SCAN+rVV10 predicts that beta-lead dioxide (#136) has a reflectivity R(λ = 589 nm) of 19.29 %, a RI at 589 nm of 2.407, an extinction coefficient at 589 nm of 0.567, a RI at 193 nm of 1.790 and an extinction coefficient at 193 nm of 0.825. Measurements on it find a refractive index of 2.3 (at 589 nm).
rSCAN gives C3Cr2Ta2Ti2 (#12) an average DOS within approximately ±0.2 eV of the Fermi level of 0.385 states/eV per atom.